DFT results

formula  case  method  remark  log10 uptake-rate ratio, Ru(0001) over TiO$_2$, at 150 °C (lower bound)  log10 uptake-rate ratio, Ru(0001) over TiO$_2$, at 250 °C (lower bound)  log10 uptake-rate ratio, Ru(0001) over TiO$_2$, at 350 °C (lower bound)  upper bound for the uptake rate on Ru(0001) relative to that on TiO$_2$, as log10, at 150 °C  upper bound for the uptake rate on Ru(0001) relative to that on TiO$_2$, as log10, at 250 °C  upper bound for the uptake rate on Ru(0001) relative to that on TiO$_2$, as log10, at 350 °C
bare Ru(0001) versus amorphous TiO2 with 4.1 OH per nm²  initial uptake of bis(acetylacetonato)dicarbonylruthenium with no inhibitor, precursor at 10 Pa  transition-state theory on r2SCAN+rVV10 (no better than guessing on published processes)  this method missed its lab check on sticking probabilities; first steps on ideal surfaces, not a film's selectivity; one patch of a glass that a learned potential made; the limits are for a further step that takes 1 s or no time; this approach missed its lab check on selectivity; uptake on Ru(0001) may be too high  0.4  1.5  2.4  9.8  10.3  9.8